Simulation summary

Task: estimate the DFT-HSE06 result for a V_Ga⁰ center (next to 1 N) in Al1 Ga5 N3 P3 (Cm) (36-atom supercell).
Answer: theoretical widest gap in the density of states around EF 0.641 eV and theoretical energy of the lowest unoccupied state relative to the highest occupied state 0.000 eV

Q: What does r²SCAN+rVV10 give for a Hf_Zr center in C1 N2 Nb2 Zr1 (P3̄m1) (substitution level 1/4)?
A: The density of states within about 0.4 eV of the Fermi energy is 0.364 states/eV per atom.

Task: estimate the DFT-HSE06 result for O7 Ta1 Y3 (C222₁).
Answer: theoretical electronic band gap 5.1 eV

Task: estimate the DFT-r2SCAN result for a Hfᵢ⁰ center in Hf1 S6 Ta1 Zr1 (P312) (27-atom supercell, referenced to the pure elements) (remark: doubtful: it includes the strain energy of another functional's geometry).
Answer: formation energy E_f -1.9 eV

Task: estimate the DFT (LDA) result for a Li_Nb center in cubic Laves phase NbCo₂ (substitution level 1/8) (remark: doubtful).
Answer: net spin magnetic moment per cell 0.005 μB and largest local spin magnetic moment μ_spin 0.001 μB

Task: estimate the DFT-HSE06 result for a Cd_Te⁰ center (site 2 of 7) in Cd6 Hg1 Te7 (R3m) (42-atom supercell).
Answer: theoretical energy of the lowest unoccupied state relative to the highest occupied state 0.048 eV, net spin magnetic moment per cell 0.000 μB and largest local spin magnetic moment μ_spin 0.000 μB

Q: What does r²SCAN+D3(BJ) give for Ta substituting for Mo in Nb2Mo2O11 (R-3m) (1 in 4)?
A: The net spin magnetic moment per cell is 1 μB and the largest local spin magnetic moment μ_spin is 0.457 μB.

Task: estimate the DFT-r2SCAN result for the (001) surface plane of Ir8 W1 (I4/mmm) (5.8-Å-thick slab).
Answer: average distance from each atom to its closest neighbor 2.644 Å, distance between the top and bottom atomic planes of the slab 3.712 Å and separation of the closest pair of atoms 2.622 Å

Task: estimate the DFT-PBEsol result for the (110) surface of HfPdAgIn (F-43m) (4.7 Å film).
Answer: density of states within about 0.2 eV of the Fermi energy 0.683 states/eV per atom

Task: estimate the WC result for Al1 O3 Sr1 (Pm3̄m).
Answer: density of states within about 0.4 eV of the Fermi energy 0.726 states/eV per atom

Task: estimate the DFT (LDA) result for the (010) surface plane of ordered Ga₀.₄Al₀.₆As₀.₈Sb₀.₂ (Imm2) (8.2-Å-thick slab).
Answer: theoretical smallest valence-to-conduction band gap at the same k-point 0.930 eV

Task: estimate the DFT (LDA) result for a V_P⁰ center (site 2 of 3) in ordered GaP₀.₃₇₅As₀.₆₂₅ (R3m) (48-atom supercell, referenced to the pure elements) (remark: doubtful: it includes the strain energy of another functional's geometry).
Answer: formation energy E_f 3.5 eV

Q: What does PET-MAD-S 1.6 (machine-learned potential) give for Ba1 Cl6 In1 Li1 (P312)?
A: The lowest q = 0 optical phonon frequency ν_opt (minus sign if imaginary) is 57.64 1/cm.

Q: What does DFT-PBEsol give for an Au_Ru center in In1 Nb6 Ru1 (Pm3̄) (substitution level 1/4)?
A: The substitutional energy is 0.3 eV.

Task: estimate the DFT-HSE06 result for Ni substituting for Cu (site 3 of 9) in Pd2AgCu9Sn4 (Pm) (1 in 18).
Answer: density of states within about 0.4 eV of the Fermi energy 0.249 states/eV per atom

Task: estimate the r²SCANh result for MgCd4S5 (I-4m2).
Answer: theoretical widest gap in the density of states around EF 2.441 eV and theoretical energy of the lowest unoccupied state relative to the highest occupied state 2.441 eV

Q: What does DFT-PBEsol give for a Fe_V center (next to 4 Mo, 4 Pd and 6 V) in Mo2 Pd1 V3 (P4/mmm) (substitution level 1/12)?
A: The density of states within about 0.4 eV of the Fermi energy is 0.967 states/eV per atom and the largest local spin magnetic moment μ_spin is 2.329 μB.

Task: estimate the DFT-PBEsol result for SnGe5Se3Te3 (Cm).
Answer: Hill-averaged shear modulus GH 29.91 GPa, Young's modulus E in the Hill approximation 73.27 GPa and VRH Poisson's ratio 0.225

Task: estimate the DFT-PBEsol result for HfIn2 (P4/mmm).
Answer: density of states within about 0.4 eV of the Fermi energy 0.679 states/eV per atom

Task: estimate the optB88-vdW result for a neutral Te vacancy (next to 1 Hf and 2 Ti) in a sheet of Hf2TiSe4Te2 (27-atom cell, from the pure elements) (remark: doubtful: it includes the strain energy of another functional's geometry).
Answer: formation energy E_f 1.7 eV

Q: What does DFT-PBEsol give for LaRhCuZn (R3m)?
A: The elastic stiffness c13 is 59.20 GPa, the elastic stiffness c33 is 124.9 GPa, the elastic stiffness c44 is 22.39 GPa, the VRH Poisson's ratio is 0.344, the longitudinal sound velocity vl (polycrystalline) is 3.906 km/s and the aggregate shear-wave velocity VS is 1.907 km/s.

Q: What does PET-OMat-S (machine-learned potential) give for a Cd_Al center (next to 2 As and 2 Sb) in ordered Ga₀.₂₅Al₀.₇₅As₀.₇₅Sb₀.₂₅ (Amm2) (substitution level 1/12)?
A: The substitutional energy is 1.1 eV.

Task: estimate the TM result for titanium trisulfide (TiS₃) (P2₁/m).
Answer: theoretical widest gap in the density of states around EF 0.346 eV and theoretical energy of the lowest unoccupied state relative to the highest occupied state 0.346 eV
In the lab, TiS3 (P21/m) shows a band gap of 1.3 eV.

Q: What does r²SCAN+rVV10 give for a V_Ag⁰ center (site 1 of 2) in Ag2 Cl6 Pb1 Sn1 (R3) (30-atom supercell, referenced to the pure elements)?
A: The formation energy E_f is 0.8 eV.

Q: What does r²SCAN+D3(BJ) give for a neutral Se vacancy (next to 3 Mo) in NbMo3S4Se4 (P-6m2) (36-atom cell)?
A: The density of states within about 0.4 eV of the Fermi energy is 0.266 states/eV per atom.

Q: What does DFT-r2SCAN give for a V_Ni⁰ center in L21 ScNi₂Ga (32-atom supercell)?
A: The density of states within about 0.4 eV of the Fermi energy is 0.623 states/eV per atom.

Task: estimate the PBEsol+DMFT result for MoNi2Al (P4/mmm).
Answer: largest persistent d-electron local moment in the paramagnet 0.089 μB, largest equal-time local magnetic moment of any d shell 1.772 μB and mass enhancement m*/m 1.269

Task: estimate the HISS result for the (112̄0) surface plane of Ac2 S2 Te1 (P3̄m1) (4.8-Å-thick slab).
Answer: theoretical smallest valence-to-conduction band gap at the same k-point 3.230 eV

Q: What does optPBE-vdW give for a Hᵢ⁰ center in Fe1 O4 Sn1 Zn1 (Imma) (28-atom supercell, referenced to the pure elements) (remark: doubtful: it includes the strain energy of another functional's geometry)?
A: The formation energy E_f is 1.2 eV.

Q: What does TASK give for Al1 Ga1 Se4 Sr1 (P4/nbm)?
A: The hole eff. mass (directional harmonic avg.) is 0.787 m_e.

Task: estimate the DFT (LDA) result for a (100)-oriented film of Ba1 Pt4 Si4 (film thickness ~13 Å, plane indexed on the ordered lattice, Pd replacing the outermost Pt atoms).
Answer: density of states within about 0.2 eV of the Fermi energy 0.337 states/eV per atom

Task: estimate the DFT-r2SCAN result for the (101̄0) surface plane of w-indium nitride (12.3-Å-thick slab).
Answer: IP 5.2 eV